{"formula": "La2Ta2O7Cl2", "sg": "C2/m", "xc": "r²SCAN for the defects, against the other code's G0W0 band edges", "p-type limit of EF − EV(G0W0) [eV]": 1.50, "n-type Fermi-level limit below the G₀W₀ conduction band edge [eV]": -0.22}
{"formula": "HfIn31Sb32", "sg": "P-43m", "xc": "r²SCAN+rVV10", "compression modulus [GPa]": 46}
{"formula": "NaMgAu5", "sg": "I-4m2", "xc": "r²SCAN", "shear modulus [GPa]": 31, "tensile modulus [GPa]": 83}
{"formula": "Ca7Pt24SbO48", "sg": "Cmmm", "case": "spin-restricted", "xc": "r²SCAN", "computed band gap [eV]": 0.00}
{"formula": "Pb5Bi2Te8", "sg": "P-3m1", "xc": "HSE", "net magnetization [Bohr magnetons per atom]": 0.00}
{"formula": "Ga2Te5", "sg": "I4/m", "xc": "r²SCAN", "mean atomic volume [Å^3/atom]": 32.9}
{"formula": "Ba3V4O13", "sg": "C2/c", "xc": "an optimally tuned hybrid (PBE-based)", "optimally tuned αSR [%]": 22.5, "WF spread Ω for the orbital used to tune the hybrid [Å²]": 1.11}
{"formula": "o'-P2O5", "xc": "an optimally tuned hybrid", "computed band gap [eV]": 9.71, "observed": "P2O5 (amorphous): optical gap = 8.6 eV (UV absorption edge)"}
{"formula": "Ba2InRuO6", "sg": "P-3m1", "xc": "a search for hops corrected in HSE06 (with a learned potential, which alone relaxed some or all structures)", "remark": "here with no correction for the supercell's size", "O vacancy migration barrier along the lowest-energy path (HSE06) [eV]": 1.38}
{"formula": "CrSI", "sg": "Pmmn", "xc": "HSE", "computed minimum direct band gap [eV]": 1.59}
{"formula": "SrCaU2O8", "sg": "R-3m", "case": "Rh on Ca's site", "xc": "the study of a defect in HSE06 (with r²SCAN's lattice and size correction)", "donor level below the CBM (HSE06) [eV]": 1.88, "HSE06 acceptor ionisation energy of the defect, measured from the top of the valence band [eV]": 2.69, "HSE06-calculated depth ΔE of the deepest defect level from the closer of Ec and Ev [eV]": 1.82}
{"formula": "wurtzite-derived Mg2SbN3", "sg": "Cmc2_1", "xc": "HSE", "computed band gap [eV]": 2.70}